the Cd₀.₆₈₇₅Mg₀.₃₁₂₅S–Cd₀.₉₃₇₅Mg₀.₀₆₂₅S heterointerface on Hg₀.₀₆₂₅Mg₀.₉₃₇₅S(001) was studied in HSE06+SOC, where its CBO (Cd₀.₉₃₇₅Mg₀.₀₆₂₅S − Cd₀.₆₈₇₅Mg₀.₃₁₂₅S) equals -0.291 eV, its VBO (Cd₀.₆₈₇₅Mg₀.₃₁₂₅S − Cd₀.₉₃₇₅Mg₀.₀₆₂₅S) equals -0.212 eV, its calculated band gap of Cd₀.₆₈₇₅Mg₀.₃₁₂₅S equals 2.69 eV and its calculated band gap of Cd₀.₉₃₇₅Mg₀.₀₆₂₅S equals 2.18 eV.